DFT results

crystal & symmetry & system & theory & remark & bulk modulus B0 [GPa] \\
\hline
Cu3PtSn4 & P2/m & - & DFT (PBE) & - & 87 \\
As2BaHgSr & P3m1 & - & DFT (PBE) & - & 34 \\
Si4Ti3Zr & Pmmm & - & SevenNet-l3i5 (machine-learned potential) & - & 119 \\
Co3Pd & P-6m2 & - & EAM (force field) & - & 178 \\
GePbSi14 & P-42m & - & DFT (PBE) & - & 79 \\
VFeSb & F-43m & on the lattice of NbFeSb & PET-OMat-S (machine-learned potential) & - & 100 \\
L12 Ni3Fe & Pm-3m & - & DFT (PBEsol) & - & 227 \\
STe4Zn5 & R3m & - & MACE-MPA-0 (machine-learned potential) & - & 46 \\
ZrVC2 & P4/mmm & - & DFT (PBEsol) & - & 259 \\
LuO8Ta2Y & C2 & - & MACE-MPA-0 (machine-learned potential) & - & 158 \\
PbSi6Sn & P-42m & - & GFN1-xTB (tight binding) & - & 73 \\
ScInGa2O6 & R3 & - & MACE-MPA-0 (machine-learned potential) & - & 176 \\
CO2Si2 & I-4m2 & - & MACE-MPA-0+D3(BJ) (machine-learned potential) & doubtful: it relaxed to a cell whose proportions differ from the given one's by over 8% & 78 \\
NaNbSe2 & P63/mmc & - & PET-OMAD-S (machine-learned potential) & - & 65 \\
NbGe2 & Cmcm & - & PET-OMAD-S (machine-learned potential) & - & 134 \\
In2N5Sc3 & C2/m & - & DFT (PBE) & - & 181 \\